VASP (PBEsol) predicts that a sample of ZnTe grown at 770 °C (anion share 1) with 10^17.35 Li and 10^20.7 S dopant atoms per cubic centimeter (remark: in holes, at the solubility limit) has a log10 of the doping limit in cm⁻³ of 20.22.
PET-MAD predicts that the (001) surface of Fe2LaSi2 (space group I4/mmm) has a NH3 dissociation TS energy from a machine-learning potential on structures it optimized of 0.12 eV, a machine learning force field (MLFF) energy of nondissociative NH3 adsorption at MLFF-relaxed geometries of -0.85 eV and a NH3 dissociation final-state energy EFS (adjacent fragments, ML potential energies and geometries) of -0.44 eV.
VASP (PBEsol) gives SnS grown in a hydrogen ambient (10^−2.5 bar, 700 °C, anion share 1) with Tl at a doping level of 10^18.15 cm⁻³ and given a post-growth anneal at 275 °C (remark: hydrogen from H2 or its compound with the anion, whichever gives it the lower chemical potential) a log₁₀(p/cm⁻³) of 20.14 and a log10 of the compensating charge concentration in cm⁻³ of 14.42.
GGA-PBE gives the (001) surface of ThRu2Si2 (space group I4/mmm) (another cut) an E_surf of 1.7 J/m^2.
r²SCAN gives Rh2LaB2C (space group I4/mmm) a formation energy of -0.7 eV per atom.
r2SCAN+rVV10 gives the (10-10) surface of La5Sb3Br (space group P6_3/mcm) an E_surf of 0.9 J/m^2.
r²SCAN gives the (11-20) surface of InNiLa (space group P-62m) (nonmagnetic calculation) an E_surf of 1.1 J/m^2.
r²SCAN predicts that Co4P6N12S (space group I-43m) has an elastic shear modulus of 82 GPa and a Young modulus of 211 GPa.